Computed values

We ran HISS on interstitial H near the polar-face SiO2/4H-SiC interfaces, model 3 (1.7 Å into the 4H-SiC from interface 1, the Si face, (0001), of 4H-SiC against SiO2, bonded to 1 C at charge +1, bonded to 3 Si at charge -1) (remark: one site in one model; the same calculation in HSE06 missed its lab check) and found that its effective correlation energy U (charge 0) is -1.02 eV.